Computed values

Crystal & Space group & Method & Calculated E$_g$^dir [eV] \\
\hline
MoSeBr3 & C2/m & DFT-HSE06 & 1.44 \\